Computed values

Compound, Space group, Method, Remark, Mixing energy relative to HgZn3S3Te and HgZn3S3Se in the R3m structure [meV/atom]
Hg2Zn6S6TeSe, Pm, hybrid DFT (HSE06), doubtful: it includes the strain energy of another functional's geometry, 1.571